Calculated properties

According to rSCAN, rhombohedral Lu2C3N6 (R32) (+2.25% (10-10) biaxial strain, out-of-plane dimension fixed) has a computed E_g (direct) of 4.001 eV.

According to GFN1-xTB (tight binding), GeSi2 (I-4m2) has a computed E_g (direct) of 0.556 eV.

At the HSE06 hybrid DFT level, monoclinic CuCdGaS3 (Cm) shows a computed E_g (direct) of 1.412 eV.

According to HSE06 hybrid DFT, cubic K3TaTe4 (I-43m) has a computed E_g (direct) of 1.854 eV.